An O atom (bonded to 1 Ga and 2 Zn; 3.26 Å from the defect) at interstitial H (charge -1; as a hydroxyl; nearest metals Ga at 2.3 Å, Zn at 2.4 Å, Zn at 2.5 Å, Zn at 2.6 Å and Zn at 2.6 Å) in amorphous In-Ga-Zn oxide (In:Ga:Zn = 1:3:6) was studied in LAK on r2SCAN geometries (remark: such values missed their lab check; a learned potential made the glass; metals trap two of the electrons, and in HSE06 such forms are almost never as stable as charge +1; includes a lasting rearrangement of the glass; the sign means little, as η is near 1), where its quadrupole coupling C_Q of ¹⁷O equals -3.84 MHz.